First-principles data

Within r²SCAN, Rh5Co3 in R-3m, #166 is found to have a mass density of 11.11 g/cm^3, a decomposition energy ΔEd (compound minus competing phases) of 58 meV per atom, a cohesive energy of 5.14 eV per atom and a total density of states (TDOS) at EF of 1.04 per eV per atom.